Computed values

Hg4BeSe5 (I-4), interstitial Be by a hydrogen-like model (on r2SCAN+rVV10's band mass) (remark: a hydrogen-like estimate) → donor transition level below the conduction band minimum 0.00 eV, deepest defect level measured from the nearest band edge 0.01 eV
M'-YTaO4, Ru incorporated on the Ta sublattice by r2SCAN, against HSE06's band edges → donor transition level below the conduction band minimum 3.90 eV, acceptor transition level relative to the valence band maximum 3.22 eV, deepest defect level measured from the nearest band edge 2.45 eV, defect emission peak energy 2.46 eV, classical barrier for nonradiative carrier capture 1.98 eV
C (Fd-3m), substitutional Fe by r2SCAN, against HSE06's band edges → donor transition level below the conduction band minimum 4.80 eV, acceptor transition level relative to the valence band maximum 4.20 eV, deepest defect level measured from the nearest band edge 1.10 eV
Dy2O3 (P-3m1), interstitial Co by r2SCAN, against HSE06's band edges (remark: 4f levels left out) → donor transition level below the conduction band minimum 0.70 eV, acceptor transition level relative to the valence band maximum 5.39 eV, deepest defect level measured from the nearest band edge 2.25 eV
8H-SiC (P6_3mc), Rh incorporated on the Si sublattice by r2SCAN, against HSE06's band edges → donor transition level below the conduction band minimum 0.84 eV, acceptor transition level relative to the valence band maximum 2.30 eV, deepest defect level measured from the nearest band edge 0.84 eV
Bi2Mo3O12 (P2_1/c), Cl interstitial by r2SCAN, against HSE06's band edges → donor transition level below the conduction band minimum 2.13 eV, acceptor transition level relative to the valence band maximum 1.55 eV, deepest defect level measured from the nearest band edge 1.55 eV
monoclinic LaTaO4 (P21/c), Zr on Ta's site by r2SCAN, against HSE06's band edges → donor transition level below the conduction band minimum 3.92 eV, acceptor transition level relative to the valence band maximum 1.10 eV, deepest defect level measured from the nearest band edge 1.10 eV
B1 MgSe, In incorporated on the Mg sublattice by r2SCAN, against HSE06's band edges → donor transition level below the conduction band minimum 1.16 eV, deepest defect level measured from the nearest band edge 1.16 eV
alpha-Zn2V2O7 (C2/c), Mn on Zn's site by r2SCAN, against HSE06's band edges → donor transition level below the conduction band minimum 1.69 eV, deepest defect level measured from the nearest band edge 1.69 eV
SrCaZn2As3 (C2/m), H interstitial by r2SCAN, against HSE06's band edges → donor transition level below the conduction band minimum 0.62 eV, deepest defect level measured from the nearest band edge 0.21 eV, acceptor transition level relative to the valence band maximum 0.21 eV, defect formation energy of interstitial hydrogen in the +1 charge state for EF at the top of the valence band 1.18 eV
Ag2HgGeSe2S2 (C2), As incorporated on the S sublattice by r2SCAN+rVV10, against HSE06's band edges → donor transition level below the conduction band minimum 0.66 eV, acceptor transition level relative to the valence band maximum 0.77 eV, deepest defect level measured from the nearest band edge 0.43 eV, defect emission peak energy 0.53 eV, classical barrier for nonradiative carrier capture 0.28 eV
Mg2ZnO3 (P-3m1), O monovacancy by r2SCAN, against HSE06's band edges → donor transition level below the conduction band minimum 2.00 eV, deepest defect level measured from the nearest band edge 2.29 eV
In2WO6 (P2_12_12_1), F interstitial by r2SCAN, against HSE06's band edges → donor transition level below the conduction band minimum 2.18 eV, acceptor transition level relative to the valence band maximum 2.01 eV, deepest defect level measured from the nearest band edge 2.01 eV
ordered Ge0.75Si0.25 (P-4m2), H interstitial by r2SCAN, against HSE06's band edges → donor transition level below the conduction band minimum 0.55 eV, deepest defect level measured from the nearest band edge 0.36 eV, acceptor transition level relative to the valence band maximum 0.36 eV, defect formation energy of interstitial hydrogen in the +1 charge state for EF at the top of the valence band 1.81 eV
In3GaSb4 (P-43m), interstitial P by a hydrogen-like model (on r2SCAN+rVV10's band mass) (remark: a hydrogen-like estimate) → donor transition level below the conduction band minimum 0.00 eV, deepest defect level measured from the nearest band edge 0.00 eV
Zn2GeSiP4 (I-4), Co incorporated on the Si sublattice by r2SCAN, against HSE06's band edges → donor transition level below the conduction band minimum 1.48 eV, acceptor transition level relative to the valence band maximum 0.83 eV, deepest defect level measured from the nearest band edge 0.83 eV